Calculated properties

Within a learned potential, quasi-harmonic to first order, on a structure that the potential relaxed and DFT didn't, ScOs3B4 (Cmcm) is found to have an axial thermal expansivity (1/c)(dc/dT) at 300 K from an ML potential of 5.0 ppm/K.